DFT results

compound & space group & case & method & remark & E_f [eV] \\
\hline
chromium selenide bromide (CrSeBr) & P3m1 & neutral Cr vacancy, relative to the pure elements, supercell of 27 atoms & r2SCAN & doubtful: it includes the strain energy of another functional's geometry & 3.60 \\
TaW5Mo6 & Immm & neutral Mo vacancy (next to 2 Ta and 6 W), 24-atom cell, from the pure elements & PBEsol & - & 3.55 \\
TaMoSSe3 & P3m1 & neutral Ta vacancy (next to 3 S and 3 Se), relative to the pure elements, supercell of 48 atoms & r2SCAN+D3(BJ) & - & 4.37 \\
CdZn3SnO6 & R3m & neutral O vacancy (next to 1 Zn), 33-atom cell, from the pure elements & HSE06 & doubtful: it includes the strain energy of another functional's geometry & 2.92 \\
HfSn3S8 & Pm & neutral Sn vacancy (site 1 of 3), relative to the pure elements, supercell of 24 atoms & rVV10 & - & 3.85 \\
La2HfO5 & C2/c & neutral O vacancy (site 3 of 3), relative to the pure elements, supercell of 48 atoms & SevenNet-l3i5 (machine-learned potential) & - & 6.36 \\
Y2IrNi & Fm-3m & neutral Y vacancy, relative to the pure elements, supercell of 32 atoms & optB88-vdW & doubtful: it includes the strain energy of another functional's geometry & 3.07 \\
MgMn2P2O8F2 & P1 & neutral antisite Mg on the Mn sublattice (site 1 of 2), relative to the pure elements, supercell of 30 atoms & PBEsol & - & -2.90 \\
TaPt6Ga & P4/mmm & neutral antisite Ta on the Ga sublattice, relative to the pure elements, supercell of 32 atoms & r2SCAN & - & 0.09 \\
Ti3Fe8Pt & P3m1 & neutral Ti vacancy (next to 12 Fe, 1 Pt and 3 Ti), 36-atom cell, from the pure elements & SOGGA & doubtful: it includes the strain energy of another functional's geometry & 4.68 \\
Ti3AgS6 & P-31c & neutral antisite Ag on the Ti sublattice (site 1 of 2), relative to the pure elements, supercell of 40 atoms & BEEF-vdW & doubtful: it includes the strain energy of another functional's geometry & 5.37 \\
Mn3WO6 & R-3 & neutral Mn self-interstitial, relative to the pure elements, supercell of 40 atoms & BEEF-vdW & not the ground state; doubtful: it includes the strain energy of another functional's geometry & 3.09 \\
MgLa2Y & C2/m & neutral antisite Mg on the Y sublattice, relative to the pure elements, supercell of 32 atoms & PBEsol & - & 0.12 \\
SrNiGa3 & I4mm & neutral Ga vacancy (5-fold site), 25-atom cell, from the pure elements & SevenNet-l3i5 (machine-learned potential) & - & 1.11 \\
YMn2Ge2 & I4/mmm & neutral Ge vacancy, relative to the pure elements, supercell of 25 atoms & HSE06 & doubtful: it includes the strain energy of another functional's geometry & 1.89 \\
In4Al4P5Sb3 & Pm & neutral antisite P on the Sb sublattice (next to 1 Al and 3 In), relative to the pure elements, supercell of 64 atoms & r2SCAN & - & -0.66 \\